Simulation summary

Calculations on WS2 grown at 900 °C (anion share 0.1) with As at a doping level of 10^19 cm⁻³ with HSE06 defect energies in mass action yield a log10 of the p-type carrier density in 1/cm³ of 17.96 and a supersaturation expressed as a chemical potential difference of -0.0276 eV.